Computed values

HSE06 gives a (001)-oriented surface of C2TcU (Pnma) (11.0 Å film) a calculated electronic band gap of 0.00 eV.
HSE12s predicts that the (010) surface of Nb2CoSi2 (C2/m) (7.3 Å film) has a calculated electronic band gap of 0.00 eV.
vdW-DF2 predicts that Ir8Ni2V (C2/m) has a calculated electronic band gap of 0.00 eV.
HISS predicts that Br2Cl4Rb2Ti (I4/mmm) has a calculated electronic band gap of 3.66 eV.
RS-DDH gives Ge3Se8Sn (C2) a calculated electronic band gap of 2.73 eV.
HSE12 predicts that Hg3MgS4 (P-43m) has a calculated electronic band gap of 1.68 eV.
PBEsol predicts that a (110)-oriented surface of AgPdY2 (P4/mmm) (5.0 Å film) has a calculated electronic band gap of 0.00 eV.
r2SCAN predicts that AlInPSb (P3m1) has a calculated electronic band gap of 0.18 eV.